Computed values

Compound & Symmetry & Case & Functional & Remark & Result \\
\hline
4H-SiC & P63mc & Si on C's site, 4H polytype, charge +1, nearly C3v symmetry, local vibrational mode: the only one, in a phonon gap & DFT (r2SCAN) & its lab check passed, but had no case like this; may depend on the cell's size and k-points & harmonic wavenumber 670 1/cm; harmonic LVM frequency ω with ³⁰Si instead of ²⁸Si as the defect Si atom 660 1/cm \\
α-cristobalite SiO2(101) with 4.9 single silanols per nm² & - & band of the bend of OH bonded to Hf and Zr (the higher in wavenumber of 2 such; one mode per cell) at the reacting site after the step Hf-O-H* + ZrCl4 → Hf-O-ZrCl3* + HCl (earlier: HfCl4 binds at O-H and loses Cl as HCl, then H2O replaces the grafted group's Cl with OH, releasing HCl (three times)), 1.6 nm² cell & r²SCAN+rVV10 & such values missed their lab check in r2SCAN+rVV10; the product may have lower forms & harmonic wavenumber 774 1/cm \\
clean 2×1-reconstructed Si(001) surface & - & band of the Si-H stretch of SiH bonded to three Si (one mode per cell) at the reacting site after the step NH3(g) → NH2* + H* (at the two atoms of one dimer (bare Si and bare Si)), simulation cell of 2.4 nm² & DFT (PBEsol) & the product may have lower forms & harmonic wavenumber 2092 1/cm \\
monoclinic HfO2 & P21/c & Si on Hf's site next to interstitial N, charge +3, C1 symmetry, local vibrational mode: the 3rd highest of 4 & DFT (r2SCAN) & its lab check passed, but had no case like this; may lie within the host's longitudinal optical band & harmonic wavenumber 852 1/cm; harmonic wavenumber after ¹⁴N → ¹⁵N isotopic substitution at the defect N atom 843 1/cm; harmonic LVM frequency ω with ³⁰Si instead of ²⁸Si as the defect Si atom 851 1/cm; ¹⁸O-labelled mode wavenumber in the harmonic approximation (label replacing one ¹⁶O at 1.38 Å from the N of the defect) 841 1/cm \\
zinc-blende Si0.5Ge0.5 & F-43m & H(i)–Ga(Si) complex, an ordered alloy, charge 0, Cs symmetry, local vibrational mode: the 3rd highest of 4 found about its light atoms, mostly of atoms other than the defect's H, in a phonon gap & PBEsol at r²SCAN's lattice & its lab check passed, but had no case like this & harmonic vibrational frequency (64-site supercell, single k-point) 292 1/cm \\
gaseous Rh(NH2)⁺ & - & quartet, cation of: amidorhodium & ωB97X-D3(BJ) & - & harmonic vibrational wavenumber (mode 1 of 6, in increasing order) 520 1/cm; harmonic vibrational wavenumber (mode 2 of 6, in increasing order) 650 1/cm; harmonic vibrational wavenumber (mode 3 of 6, in increasing order) 693 1/cm; harmonic vibrational wavenumber (mode 4 of 6, in increasing order) 1574 1/cm; harmonic vibrational wavenumber (mode 5 of 6, in increasing order) 3491 1/cm; harmonic vibrational wavenumber (mode 6 of 6, in increasing order) 3588 1/cm \\
β-Si3N4(0001) with surface densities of 6.0 nm⁻² for NH2 and 6.0 nm⁻² for NH & - & band of the twist of NH2 bonded to Hf and Si (mixed with the wag of NH2 bonded to Hf and Si; the higher in wavenumber of 2 such; one mode per cell) at the reacting site after the step N-HfCl3* + NH3 → N-HfCl2(NH2)* + HCl (earlier: HfCl4 binds at N-H and loses Cl as HCl), simulation cell of 1.5 nm² & DFT (PBEsol) & such values missed their lab check in r2SCAN+rVV10; the product may have lower forms & harmonic wavenumber 1080 1/cm \\
gaseous AlFI2⁻ & - & doublet, anion of: fluorodiiodoaluminium & ωB97X-D3(BJ) & - & harmonic vibrational wavenumber (mode 1 of 6, in increasing order) 60 1/cm; harmonic vibrational wavenumber (mode 2 of 6, in increasing order) 133 1/cm; harmonic vibrational wavenumber (mode 3 of 6, in increasing order) 162 1/cm; harmonic vibrational wavenumber (mode 4 of 6, in increasing order) 286 1/cm; harmonic vibrational wavenumber (mode 5 of 6, in increasing order) 329 1/cm; harmonic vibrational wavenumber (mode 6 of 6, in increasing order) 735 1/cm \\
H/Ge(100)-(2×1) at 1 ML coverage (one H on each dimerized Ge) & - & band of the antisymmetric C-H stretch of CH3 bonded to N (2 modes per cell) at the reacting site after the step Ge-H* + SiMe3(NMe2) → Ge-NMe2* + SiHMe3, simulation cell of 1.3 nm² & DFT (PBEsol) & the product may have lower forms & intensity-weighted centroid of the harmonic frequencies 2994 1/cm \\
surface-hydroxylated α-Al2O3(0001) with bridge-bonded OH at an areal density of 15.3 nm⁻² & - & band of the antisymmetric Hf-Cl stretch of Cl bonded to Hf (one mode per cell) at the reacting site before the step O-H* + O-HfCl3* → (O)2HfCl2* + HCl (earlier: HfCl4 binds at O-H and loses Cl as HCl), simulation cell of 1.4 nm² & r²SCAN+rVV10 & such values missed their lab check in r2SCAN+rVV10; less sure, as it couples to atoms that were held & harmonic wavenumber 306 1/cm; harmonic frequency with H replaced by D 308 1/cm \\
gaseous RhCl2Br⁺ & - & quartet, cation of: bromodichlororhodium & ωB97X-D3(BJ) & a ground state's spin is unsure & harmonic vibrational wavenumber (mode 1 of 6, in increasing order) 92 1/cm; harmonic vibrational wavenumber (mode 2 of 6, in increasing order) 94 1/cm; harmonic vibrational wavenumber (mode 3 of 6, in increasing order) 116 1/cm; harmonic vibrational wavenumber (mode 4 of 6, in increasing order) 330 1/cm; harmonic vibrational wavenumber (mode 5 of 6, in increasing order) 432 1/cm; harmonic vibrational wavenumber (mode 6 of 6, in increasing order) 499 1/cm \\
zinc-blende ZnS & - & H(i)–Na(Zn) complex, charge 0, C3v symmetry, local vibrational mode: the 2nd highest of 8, a bend or wag of H across its bond to S, 2-fold degenerate & PBEsol at r²SCAN's lattice & - & harmonic vibrational frequency (64-site supercell, single k-point) 482 1/cm \\
Pt(111), with a quarter layer of O in fcc hollows (2×2) & - & band of the symmetric Pt-O stretch of O bonded to three Pt (4 modes per cell), 1.1 nm² cell & r²SCAN+rVV10 & such values missed their lab check in r2SCAN+rVV10 & intensity-weighted centroid of the harmonic frequencies 503 1/cm \\
AlN(0001), with OH on three in four of the top Al atoms and H2O on the rest & - & band of the O-H stretch of hydrogen-bonded OH2 bonded to Al (the 6th highest in wavenumber of 6 such; one mode per cell), 1.0 nm² cell & DFT (PBEsol) & the slab has an unscreened polarization field & harmonic wavenumber 2232 1/cm \\